Computed values

ordered ZnS0.4Se0.4Te0.2 (R3m) | PBEsol | electronic DOS in a window of about ±0.2 eV centered on the Fermi energy: 0.181 states/eV per atom
CrRh3 (Pm-3m), +3.6% uniaxial strain along [111] | LAK | electronic DOS in a window of about ±0.2 eV centered on the Fermi energy: 1.025 states/eV per atom | average Fermi velocity: 4.850 10⁵ m/s | spin polarization ratio near the Fermi energy: 23.37 % | maximum spin magnetic moment on a single atom: 3.098 μ_B
Mo2NbTe6 (C2/m), constrained to the Mo2VTe6 lattice | rev-vdW-DF2 | electronic DOS in a window of about ±0.2 eV centered on the Fermi energy: 0.678 states/eV per atom | spin polarization ratio near the Fermi energy: 11.29 % | maximum spin magnetic moment on a single atom: 0.145 μ_B
Sr6In2O (Fm-3m) | WC | electronic DOS in a window of about ±0.2 eV centered on the Fermi energy: 1.208 states/eV per atom